Simulation summary

Ag$_{2}$TeO$_{3}$ (#14) by r2SCAN meta-GGA => modulus of elasticity in shear 8 GPa, Young's modulus E 23 GPa